DFT-HSE06 run on La2Th5O13 [R3m] finished: calculated energy gap = 3.65 eV
r2SCAN+rVV10 run on BaZr4Te8 [R-3m] finished: Ba 5p electron count per atom (filled states) = 6.0, normalized first moment of the occupied Ba 5p projected density of states about EF = -14.43 eV, Zr 4d electron count per atom (filled states) = 2.9, normalized first moment of the occupied Zr 4d projected density of states about EF = -3.04 eV, Te 5s electron count per atom (filled states) = 1.8, normalized first moment of the occupied Te 5s projected density of states about EF = -11.52 eV